[rev-vdW-DF2] CH2CH* → C2H2* + H* step on the (101) face of Al/Cu-terminated θ-CuAl2 (remark: this method missed its lab check): energy barrier for the surface reaction from the adsorbed initial state = 1.17 eV
[r²SCAN+rVV10//rev-vdW-DF2] cyclo[CH2CH2CH2CHCH]* + * → cyclo[CH2CH2CHCHCH]* + H* over Rh(100) (remark: the same calculation in rev-vdW-DF2 missed its lab check): energy barrier for the surface reaction from the adsorbed initial state = 0.28 eV, apparent activation energy relative to the gas-phase reactant = -1.67 eV